{"formula": "Co₂Ni", "sg": "Immm", "xc": "hybrid DFT (HSE06)", "theoretical band gap [eV]": 0.00}